Computed values

polar orthorhombic (Pca21) ZrO2 with Ti on 6.25% of the cation sites, (001) film at -3% biaxial strain, one quasi-random Zr30Ti2O64 cell; r²SCAN+rVV10; effective coordination of Ti atoms 6.3; mean bond length of titanium atoms 2.014 Å; effective coordination of Zr atoms 6.8; mean bond length of zirconium atoms 2.121 Å; effective coordination of O atoms 3.4; mean bond length of oxygen atoms 2.109 Å
GeSi3 in P-4m2, Ru on Ge's site, an ordered alloy; r²SCAN with HSE06 band edges (remark: a further charge may be stable; this method missed its lab check); sole stable charge state 0.00 e
Ti_6 cluster on 1L-WS2, non-reacted adsorption configuration; r²SCAN+rVV10 (remark: this method missed its lab check; rests on an intact structure that is metastable against reacting with the surface); energy of the heaped or upright form less the flat-lying form -0.32 eV
polar Pca2₁ ZrO2 containing Ba on 3.12% of cation sites together with compensating O-site vacancies on 1.56% of O sites, film orientation (001), biaxial strain +1%, one Zr31BaO63 SQS, switching path: uniform, via tetragonal; r2SCAN (remark: not checked against measurements; the tetragonal structure is no minimum here, so the path may pass by others); energy of the polarization-reversed state with respect to the starting state, for a fixed dopant arrangement 38.3 meV per formula unit; half the switched polarization along c 40.6 μC/cm2
gaseous MnCl(CO)2, name: dicarbonylchloromanganese; r²SCAN-D4//ωB97X-D3(BJ) (remark: not checked against measurements); vertical ionisation energy (VIE) 7.82 eV; IP_ad 7.50 eV; vertical electron affinity EA_v 1.58 eV
amorphous Al2O3 with 7.2×10¹⁴ OH/cm², MoO2Cl2 adsorbed on a full inhibitor layer of acetylacetone (enol) (bound by Hacac + OH* → C5H7O2* + H2O; 3.6 per nm²), less one molecule per cell,, 1.11 nm² periodic slab, gas held at 10 Pa; transition-state theory on optB88-vdW//r²SCAN+rVV10 (remark: not checked against measurements; it binds more strongly between the inhibitors; one patch of a glass that a learned potential made; rates may be too high at low temperature; the slab has a lower form; with estimated vibrations); common logarithm of the fraction of sites occupied by the intact molecule at equilibrium at 400 °C, disregarding reactions -9.8
interstitial O in amorphous InGaZnO4, at a site where it rests at charge 0 as a peroxide ion, with O bonded to Ga at 1.94 Å, Ga at 2.32 Å, and O bonded to Ga at 1.89 Å, Zn at 2.27 Å, Zn at 2.36 Å; HSE06 (relaxed in HSE06) (remark: a learned potential made the glass; not checked against measurements, and a related check on crystals missed; one site in one model); acceptor level (0/−) below E_c 0.61 eV; double acceptor level (−/2−) below E_c 1.70 eV; transition level (0/2−) above E_v 1.49 eV; acceptor level (0/−) above E_v 2.03 eV; double acceptor level (−/2−) above E_v 0.94 eV
7 at.% F-doped silica glass (SiOF) modeled as Si36F8O68, one NO molecule, lowest-energy solute site in one amorphous cell, centred 3 Å from the nearest atom of the solute-free host, minimum solute–host separation r(N–O) = 3.03 Å; r²SCAN on r²SCAN+rVV10 geometries (remark: not checked against measurements; the glass is a bond-switching model; the search can miss sites where the gas takes an electron or reacts); solution energy (relative to the free gas, negative if bound) -0.14 eV
an O vacancy with added H near the interface of amorphous SiO2 on amorphous InGaZnO4 (model 2), 6.4 Å into the amorphous InGaZnO4 from interface 2; r2SCAN (remark: one site in one model; shallow levels aren't counted; the passivant doesn't stay bonded at the defect; includes a wider rearrangement of the stack); charge state stable throughout the band gap of amorphous InGaZnO4 3 e
S at the Σ19 (331)[1-10] symmetric tilt grain boundary in fcc Cu, most stable interstitial site, one solute atom per 1.11 nm²; r2SCAN (remark: this method missed its lab check); segregation energy relative to a substitutional site in bulk Cu (negative = favorable segregation) -0.66 eV
free-standing (-111) slab of monoclinic (P21/c) HfO2 with 8 cation layers, 4 O replaced by 2 F apiece on each surface per 44 Å² cell; r²SCAN+rVV10 (remark: not checked against measurements); mean bond length of F bound to 3 cations (inside the film) 2.29 Å; mean Bader charge of F bound to 3 cations (inside the film) -0.79 e
α-AlF3(01-12) with an added AlF3 monomer, reaction Al* + 3 F* + 3 Hacac(g) → Al(acac)3(g) + 3 HF(g) at the added Al atom (originally bonded to 5 F), 1.92 nm² surface cell; r²SCAN+rVV10 (remark: this method missed its lab check on which materials etch); overall ΔE per removed atom 2.30 eV
diamond cubic Si in Fd-3m, Fe on Si's site, charge -1, 1 unpaired electron; HSE06 (remark: rough, as its electronic state depends on the k-points); minimum principal value of the onsite force-constant tensor Φ_ii of the iron atom 10.3 eV/Å²; on-site force constant of Fe along the intermediate principal axis 10.3 eV/Å²; Fe self-force constant along the stiffest principal axis 12.0 eV/Å²
cubic Ge in Fd-3m, under uniaxial strain perpendicular to (111), in-plane lattice parameters fixed; r2SCAN (remark: on a k-mesh that may miss the band edges); calculated bandgap under a tensile strain of 0% 0.31 eV; calculated bandgap under a tensile strain of 1.2% 0.15 eV; calculated bandgap under a tensile strain of 3% 0.00 eV; calculated bandgap under a tensile strain of 6% 0.00 eV; calculated bandgap under a tensile strain of 9% 0.00 eV; calculated bandgap under a tensile strain of 12% 0.00 eV
amorphous SiO2 with 4.1×10¹⁴ OH/cm², reaction O-H* + Ru(cymene)(chd) → O-Ru(chd)(cymene·H)* (Ru(cymene)(chd) = (1,3-cyclohexadiene)(p-cymene)ruthenium), 1.45 nm² supercell; r²SCAN+rVV10 (remark: not checked against measurements; one patch of a glass that a learned potential made; the reference surface relaxed to a lower form; the slab has a lower form); ΔE, separated reactants → adsorbed products, annealed surface -0.98 eV
trigonal Ta2N in P-31m, hydrogen diffusing interstitially, slowest axis [001], without tunneling correction; r²SCAN + harmonic transition-state theory (remark: not checked against measurements; reaching this path from the most stable site may cost more); common logarithm of the diffusion constant in m² s⁻¹ at 100 °C -18.5; common logarithm of the diffusion constant in m² s⁻¹ at 400 °C -12.9; common logarithm of the diffusion constant in m² s⁻¹ at 800 °C -10.5; Arrhenius activation energy E_a of diffusion at 400 °C 0.91 eV; log₁₀[D₀/(m² s⁻¹)] at 400 °C -6.2
the gas-phase ion-pair formation e⁻ + Fe(CO)4(OH2) → Fe(CO)4⁻ + H2O⁺ + e⁻; B2GP-PLYP-D3(BJ)//ωB97X-D3(BJ) (remark: not checked against measurements; the double hybrid and the other functionals disagree; spin-contaminated); thermochemical reaction threshold ΔE(0 K) 11.93 eV
bare Ir(111) slab, reaction Ru(tmm)(CO)3 → C7H5O3Ru* + H* (by C-H scission; Ru(tmm)(CO)3 = tricarbonyl(trimethylenemethane)ruthenium), 1.02 nm² supercell; optB88-vdW//r²SCAN+rVV10 (remark: r2SCAN+rVV10 missed its lab check on barriers); transition-state energy relative to the separated reactants -2.09 eV
PFO* → PF* + O* on Ru(0001); rev-vdW-DF2 (remark: not checked against measurements); energy change of the surface reaction, each species adsorbed on its own -0.67 eV
gas-phase dissociative ionization e⁻ + Ta(NEtMe) → Ta⁺ + NEtMe + 2 e⁻; PBE0-D3(BJ)//ωB97X-D3(BJ) (remark: not checked against measurements; an atom's spin-orbit lowering may be too small); thermochemical reaction threshold ΔE(0 K) 10.93 eV
pair of neutral Na and Pd atoms in vacuum, lowest state found, impact parameter b = 0, vs. E_cm; scalar-relativistic MP2 (remark: not checked against measurements); minimum interatomic separation R_min in a collision at 1 eV 1.888 Å; minimum interatomic separation R_min in a collision at 3 eV 1.717 Å; minimum interatomic separation R_min in a collision at 10 eV 1.466 Å; minimum interatomic separation R_min in a collision at 30 eV 1.228 Å; minimum interatomic separation R_min in a collision at 100 eV 0.962 Å; minimum interatomic separation R_min in a collision at 1000 eV 0.4982 Å
β-Si3N4, iron in an interstitial position, charge -2, spin 1, about Cs symmetry, nucleus: N with 4 Si at 1.80 to 1.89 Å, 2.78 Å from the atom with the most spin; r²SCAN on HSE06 geometries; atomic spin population (Voronoi partitioning) -0.070 electrons
monolayer NbOCl2 (NbOI2 type), at -2% strain along the halogen-bridged axis with the other axis held, in a form with no polar shift, on the polar form's lattice; HSE06 on r²SCAN+rVV10 geometries (remark: not checked against measurements); E − E_polar 79.53 meV per 8-atom cell
bcc Cs; PBEsol + Boltzmann transport with electron-phonon scattering; electron-phonon resistivity ρ_e-ph at T = 295 K 29.7 μΩ·cm; phonon-limited electron mean free path at 295 K, calculated as ρλ divided by the phonon-limited resistivity 9.65 nm